First-principles data

DFT-r2SCAN gives wurtzite ZnO with Be on 50% of the cation sites (stress-free, one quasi-random Zn24Be24O48 cell, uniform polarization reversal through the layered hexagonal structure) (remark: the same calculation in r2SCAN+rVV10 missed its lab check; real films switch at far lower fields) an intrinsic coercive field from the path's steepest slope (forward) of 31.0 MV/cm and an intrinsic coercive field from the path's steepest slope (backward) of 31.0 MV/cm.
DFT-PBEsol predicts that wurtzite-type Al$_{0.75}$Sc$_{0.25}$N with gallium substituted on 16.7% of the cation sites (zero stress, single Al$_{28}$Sc$_{12}$Ga$_8$N$_{48}$ SQS, homogeneous polarization switching via the nonpolar h-BN-like phase) (remark: the same calculation in r2SCAN+rVV10 missed its lab check; real films switch at far lower fields) has an intrinsic coercive field from the path's steepest slope (forward) of 17.2 MV/cm and an intrinsic coercive field from the path's steepest slope (backward) of 16.9 MV/cm.
DFT (LDA) gives polar orthorhombic (Pca21) Hf0.5Zr0.5O2 with Sc on 6.25% of the cation sites and compensating vacancies on 1.56% of the O sites ((001) film at +1% biaxial strain, one quasi-random Hf15Zr15Sc2O63 cell, uniform polarization reversal with oxygen crossing the cation planes, through Pbcm) (remark: the same calculation in r2SCAN+rVV10 missed its lab check; real films switch at far lower fields) an intrinsic coercive field from the path's steepest slope (forward) of 17.2 MV/cm and an intrinsic coercive field from the path's steepest slope (backward) of 16.9 MV/cm.
DFT-r2SCAN gives wurtzite-type Al$_{0.75}$Sc$_{0.25}$N with yttrium substituted on 8.33% of the cation sites (Al$_{32}$Sc$_{12}$Y$_4$N$_{48}$ SQS (one configuration), (0001) film strained biaxially by +2%, homogeneous +P to -P or reverse switching through the layered hexagonal structure) (remark: the same calculation in r2SCAN+rVV10 missed its lab check; real films switch at far lower fields) an intrinsic coercive field from the path's steepest slope (forward) of 18.5 MV/cm and an intrinsic coercive field from the path's steepest slope (backward) of 17.0 MV/cm.
r²SCAN+rVV10 gives polar o-phase HfO$_2$ (Pca2_1) doped with Al on 6.25% of cation sites, with 1.56% of the O sites vacant for charge compensation and a further 1.56% vacant uncompensated (σ = 0, Hf$_{30}$Al$_2$O$_{62}$ SQS (one configuration), homogeneous P reversal through Pbcm, O anions traversing the metal planes) (remark: this method missed its lab check; real films switch at far lower fields) an intrinsic coercive field from the path's steepest slope (forward) of 18.4 MV/cm and an intrinsic coercive field from the path's steepest slope (backward) of 15.6 MV/cm.
DFT-PBEsol gives cation-deficient wurtzite Al$_{0.75}$Sc$_{0.25}$N with 4.17% of cation sites vacant to compensate Ge on 12.5% of cation sites (zero stress, single Al$_{28}$Sc$_{12}$Ge$_6$N$_{48}$ SQS, homogeneous polarization switching via the nonpolar h-BN-like phase) (remark: the same calculation in r2SCAN+rVV10 missed its lab check; real films switch at far lower fields) an intrinsic coercive field from the path's steepest slope (forward) of 15.2 MV/cm and an intrinsic coercive field from the path's steepest slope (backward) of 16.4 MV/cm.
r²SCAN+rVV10 gives polar orthorhombic (Pca21) ZrO$_2$ with Sc on 6.25% of the cation sites and Ta on 6.25% of the cation sites (σ = 0, Zr$_{28}$Sc$_2$Ta$_2$O$_{64}$ SQS (one configuration), homogeneous P reversal through P4_2/nmc) (remark: this method missed its lab check; real films switch at far lower fields) an intrinsic coercive field from the path's steepest slope (forward) of 10.6 MV/cm and an intrinsic coercive field from the path's steepest slope (backward) of 11.8 MV/cm.
r²SCAN+rVV10 gives wurtzite-type AlN with dysprosium substituted on 33.3% of the cation sites (zero stress, single Al$_{32}$Dy$_{16}$N$_{48}$ SQS, homogeneous polarization switching via the nonpolar h-BN-like phase) (remark: this method missed its lab check; real films switch at far lower fields) an intrinsic coercive field from the path's steepest slope (forward) of 24.7 MV/cm and an intrinsic coercive field from the path's steepest slope (backward) of 26.7 MV/cm.
r²SCAN+rVV10 predicts that wz-AlN:Mg,Ta with 16.7% Mg and 8.33% Ta as percentages of all cation sites (zero stress, single Al$_{36}$Mg$_8$Ta$_4$N$_{48}$ SQS, homogeneous polarization switching via the nonpolar h-BN-like phase) (remark: this method missed its lab check; real films switch at far lower fields) has an intrinsic coercive field from the path's steepest slope (forward) of 20.5 MV/cm and an intrinsic coercive field from the path's steepest slope (backward) of 19.2 MV/cm.
DFT-PBEsol gives wurtzite Al0.67Sc0.33N with Ge on 6.25% of the cation sites and compensating vacancies on 2.08% of the cation sites (stress-free, one quasi-random Al28Sc16Ge3N48 cell, uniform polarization reversal through the layered hexagonal structure) (remark: the same calculation in r2SCAN+rVV10 missed its lab check; real films switch at far lower fields) an intrinsic coercive field from the path's steepest slope (forward) of 11.0 MV/cm and an intrinsic coercive field from the path's steepest slope (backward) of 11.8 MV/cm.
DFT-r2SCAN gives wurtzite AlN (stress-free, uniform polarization reversal through the layered hexagonal structure) (remark: the same calculation in r2SCAN+rVV10 missed its lab check; real films switch at far lower fields) an intrinsic coercive field from the path's steepest slope (forward) of 32.8 MV/cm and an intrinsic coercive field from the path's steepest slope (backward) of 32.8 MV/cm.
DFT-PBEsol gives polar orthorhombic ZrO$_2$ with Ge substituting for 6.25% of the cations ((111) film, +2% biaxial strain, Zr$_{30}$Ge$_2$O$_{64}$ SQS cell, homogeneous polarization switching with polar and spacer layers interchanged) (remark: the same calculation in r2SCAN+rVV10 missed its lab check; the polar phase is strongly distorted; real films switch at far lower fields) an intrinsic coercive field from the path's steepest slope (forward) of 3.7 MV/cm and an intrinsic coercive field from the path's steepest slope (backward) of 3.6 MV/cm.